Calculated properties

Task: estimate the r2SCAN+rVV10 result for the (0001) trigonal Cu$_{3}$KSe$_{2}$ surface (P$\bar{3}$m1) (remark: may be polar).
Answer: surface energy per unit area 0.69 J m-2

Q: What does DFT-r2SCAN give for the (111) tetragonal VZnN$_{2}$ surface (I$\bar{4}$2d)?
A: The surface energy per unit area is 1.42 J m-2.